Simulation summary

Within r2SCAN+rVV10, hexagonal SnTa3Te6 (P6_3/mcm) is found to have a unscreened plasma energy of free electrons of 1.97 eV, a least unscreened plasma energy over polarisations of 1.24 eV, a lowest plasmon of 17.80 eV, a sunlight absorbed by an opaque piece of 61 %, a daylight through a 10 nm film of 34 % and a width of hyperbolic range of 0.00 eV.

orthorhombic Ca3Pd3Zn (Cmcm) was studied in r²SCAN, where its unscreened plasma energy of free electrons equals 3.76 eV, its least unscreened plasma energy over polarisations equals 3.40 eV, its lowest plasmon equals 9.47 eV, its plasmonic quality −ε1/ε2 at 633 nm equals 0.72, its sunlight absorbed by an opaque piece equals 37 % and its daylight through a 10 nm film equals 45 %.

Within r²SCAN, Ca2Pd4AgSn3 (P-4m2) is found to have a unscreened plasma energy of free electrons of 5.04 eV, a least unscreened plasma energy over polarisations of 4.07 eV, a lowest plasmon of 11.08 eV, a plasmonic quality −ε1/ε2 at 633 nm of 1.1, a sunlight absorbed by an opaque piece of 32 % and a daylight through a 10 nm film of 48 %.

tetragonal TmRh4B4 (P4_2/nmc) was studied in r²SCAN, where its unscreened plasma energy of free electrons equals 3.75 eV, its least unscreened plasma energy over polarisations equals 3.33 eV, its lowest plasmon equals 19.13 eV, its plasmonic quality −ε1/ε2 at 633 nm equals 0.03, its sunlight absorbed by an opaque piece equals 44 % and its daylight through a 10 nm film equals 24 %.

Within r²SCAN, skutterudite PrRu4As12 is found to have a unscreened plasma energy of free electrons of 1.57 eV, a lowest plasmon of 18.91 eV, a sunlight absorbed by an opaque piece of 54 %, a daylight through a 10 nm film of 22 % and a mean interband ε2 from 800 to 2500 nm of 8.5.

Within r²SCAN, hexagonal Zr3NiPd2Zn3 (P-62m) is found to have a unscreened plasma energy of free electrons of 3.48 eV, a least unscreened plasma energy over polarisations of 2.88 eV, a lowest plasmon of 14.19 eV, a plasmonic quality −ε1/ε2 at 633 nm of 0.09, a sunlight absorbed by an opaque piece of 40 % and a daylight through a 10 nm film of 20 %.

hexagonal NbPtZn (P6_3/mmc) was studied in r²SCAN, where its unscreened plasma energy of free electrons equals 5.03 eV, its least unscreened plasma energy over polarisations equals 3.71 eV, its lowest plasmon equals 14.90 eV, its plasmonic quality −ε1/ε2 at 633 nm equals 0.24, its sunlight absorbed by an opaque piece equals 37 % and its daylight through a 10 nm film equals 13 %.

Within r²SCAN, tetragonal YZrAs (I4/mmm) is found to have a unscreened plasma energy of free electrons of 3.59 eV, a least unscreened plasma energy over polarisations of 2.33 eV, a lowest plasmon of 16.76 eV, a sunlight absorbed by an opaque piece of 47 %, a daylight through a 10 nm film of 34 % and a width of hyperbolic range of 0.00 eV.

Within r²SCAN, tetragonal HfV2 (I4/mmm) is found to have a unscreened plasma energy of free electrons of 3.51 eV, a lowest plasmon of 17.99 eV, a sunlight absorbed by an opaque piece of 46 %, a daylight through a 10 nm film of 23 % and a mean interband ε2 from 800 to 2500 nm of 32.

trigonal Hf2ZrC3 (P-3m1) was studied in r²SCAN, where its unscreened plasma energy of free electrons equals 3.53 eV, its lowest plasmon equals 16.35 eV, its sunlight absorbed by an opaque piece equals 52 %, its daylight through a 10 nm film equals 33 %, its width of hyperbolic range equals 0.00 eV and its mean interband ε2 from 800 to 2500 nm equals 24.

orthorhombic La3Zn2In3 (Cmcm) was studied in r²SCAN, where its unscreened plasma energy of free electrons equals 1.68 eV, its least unscreened plasma energy over polarisations equals 1.50 eV, its lowest plasmon equals 11.82 eV, its plasmonic quality −ε1/ε2 at 633 nm equals 0.01, its sunlight absorbed by an opaque piece equals 44 % and its daylight through a 10 nm film equals 22 %.

Ti2Au2In (P4/mbm) was studied in r²SCAN, where its unscreened plasma energy of free electrons equals 2.59 eV, its least unscreened plasma energy over polarisations equals 1.97 eV, its lowest plasmon equals 12.62 eV, its sunlight absorbed by an opaque piece equals 42 %, its daylight through a 10 nm film equals 20 % and its width of hyperbolic range equals 0.00 eV.